Measurements on AlSb (F-43m) find a smallest direct gap of 2.2 eV (Gamma-point gap). When AlSb is calculated with HSE06 hybrid DFT, the computed least direct gap is 2.24 eV. We ran r2SCAN meta-GGA on Cu$_2$CsCl$_3$ (Cmcm, orthorhombic) and found that its density is 3.83 g/cm³, its energy above competing phases is 32 meV/atom and its cohesive energy is 3.23 eV/atom. We ran r2SCAN+D4 on AsNF$_8$ (P1, triclinic) and found that its volume is 14.2 Å³/atom. When SnP (P6$_3$/mmc, hexagonal) (compare: mixture) is calculated with RPBE against the same mixture, the energy in RPBE above the mixture of its competing phases is 26 meV per atom. We ran the learned potential PET-MAD, at its own relaxed structure and not DFT's on Ge$_2$AsN$_2$ (Cmc2$_1$, orthorhombic) and found that its volume, as a learned potential alone relaxes it is 15.72 Å³ per atom, its formation energy, as a learned potential alone relaxes it is 0.018 eV per atom and its energy above rivals, as a learned potential alone relaxes it is 141 meV per atom. When MnAs$_2$O$_4$ (I$\bar{4}$, tetragonal) is calculated with r2SCAN+U, the volume is 19.1 Å³/atom. When CdZnO$_4$H$_4$ (Pm, monoclinic) is calculated with HSE06 hybrid DFT, the computed band gap is 3.83 eV. We ran DFT (PBE) on LiBaBF$_6$ (P2$_1$, monoclinic) and found that its computed band gap is 7.27 eV.